Pd4Mg5As3 (space group P-43m) was studied in r2SCAN, from the optical spectrum, where its intraband plasma energy ħω_p equals 3.46 eV. Ga3Ca (space group Pm-3m) (wavelength: 633, thickness: 10) was studied in PBEsol, from the optical spectrum, where its intraband plasma energy ħω_p equals 7.49 eV. Within PBEsol, from the optical spectrum, Mo8Ba4N17 (space group P312) (wavelength: 555, thickness: 200) is found to have an intraband plasma energy ħω_p of 1.29 eV. Cd2Mg2Ba (space group P4/nmm) was studied in r2SCAN, from the optical spectrum, where its intraband plasma energy ħω_p equals 4.66 eV.